First-principles data

Q: What does PBE0-D3(BJ)//ωB97X-D3(BJ) give for electron ionization of gaseous SbH2(NH2) with neutral loss of SbH2 to leave NH2⁺ and 2 free electrons (remark: not checked against measurements)?
A: The 0 K thermochemical threshold energy is 13.57 eV.

Task: estimate the PBE0-D3(BJ)//ωB97X-D3(BJ) result for the HfCl3(OH2)⁺ + Cl + 2e⁻ channel in electron ionization of gaseous HfCl4(OH2) (remark: not checked against measurements).
Answer: 0 K thermochemical threshold energy 11.16 eV

Task: estimate the ωB97M-V//ωB97X-D3(BJ) result for the gas-phase dissociative electron attachment e⁻ + YCl3(C2H4) → YCl2(C2H4)⁻ + Cl (remark: not checked against measurements).
Answer: 0 K thermochemical threshold energy 3.02 eV

Q: What does CCSD(T)//ωB97X-D3(BJ) give for the gas-phase dissociative electron attachment e⁻ + Te(OH)(OiPr) → Te(OiPr)⁻ + OH (remark: not checked against measurements)?
A: The 0 K thermochemical threshold energy is 1.01 eV.

Q: What does B2GP-PLYP-D3(BJ)//ωB97X-D3(BJ) give for gas-phase negative ion formation via e⁻ + SnF2Cl → SnFCl⁻ + F (remark: not checked against measurements)?
A: The 0 K thermochemical threshold energy is 1.33 eV.

Task: estimate the B2GP-PLYP-D3(BJ)//ωB97X-D3(BJ) result for the gas-phase dissociative ionization e⁻ + MoO2Me → MoO2 + CH3⁺ + 2 e⁻ (remark: not checked against measurements).
Answer: 0 K thermochemical threshold energy 12.80 eV

Task: estimate the PBE0-D3(BJ)//ωB97X-D3(BJ) result for the gas-phase ion-pair formation e⁻ + SiHMeCl → SiHCl⁻ + CH3⁺ + e⁻ (remark: not checked against measurements).
Answer: 0 K thermochemical threshold energy 11.32 eV

Task: estimate the ωB97M-V//ωB97X-D3(BJ) result for the electron-impact fragmentation of Ir(C2H4)2 gas into the anion Ir(C2H4)⁻ and the cation C2H4⁺ (remark: not checked against measurements; a ground state's spin is unsure; spin-contaminated).
Answer: 0 K thermochemical threshold energy 11.98 eV

Task: estimate the CCSD(T)//ωB97X-D3(BJ) result for the electron-induced loss of a singly charged fluorine cation from gas-phase TeF3 leaving neutral TeF2 and 2 free electrons (remark: not checked against measurements).
Answer: 0 K thermochemical threshold energy 20.56 eV

Task: estimate the CCSD(T)//ωB97X-D3(BJ) result for the gas-phase dissociative ionization e⁻ + IrO2Br2 → IrOBr2⁺ + O + 2 e⁻ (remark: not checked against measurements; some of this molecule's thresholds have a large triples correction).
Answer: 0 K thermochemical threshold energy 12.49 eV

Task: estimate the PBE0-D3(BJ)//ωB97X-D3(BJ) result for the gas-phase dissociative ionization e⁻ + SiH3Ph → SiH3 + Ph⁺ + 2 e⁻ (remark: not checked against measurements).
Answer: 0 K thermochemical threshold energy 12.24 eV

Q: What does CCSD(T)//ωB97X-D3(BJ) give for dissociative attachment of a free electron to an isolated PdCl molecule to form Pd⁻ and Cl (remark: not checked against measurements)?
A: The 0 K thermochemical threshold energy is 2.31 eV.

Task: estimate the CCSD(T)//ωB97X-D3(BJ) result for the gas-phase dissociative electron attachment e⁻ + RuF2(OH) → RuF(OH) + F⁻ (remark: not checked against measurements).
Answer: 0 K thermochemical threshold energy 0.14 eV

Q: What does B2GP-PLYP-D3(BJ)//ωB97X-D3(BJ) give for the gas-phase dissociative electron attachment e⁻ + Rh(OH)3 → Rh(OH)2 + OH⁻ (remark: not checked against measurements)?
A: The 0 K thermochemical threshold energy is 1.13 eV.

Q: What does ωB97M-V//ωB97X-D3(BJ) give for the MoSF⁺ + F + 2e⁻ channel in electron ionization of gaseous MoSF2 (remark: not checked against measurements)?
A: The 0 K thermochemical threshold energy is 13.75 eV.

Q: What does r²SCAN-D4//ωB97X-D3(BJ) give for the gas-phase ion-pair formation e⁻ + MgEt2 → MgEt⁺ + C2H5⁻ + e⁻ (remark: not checked against measurements)?
A: The 0 K thermochemical threshold energy is 9.00 eV.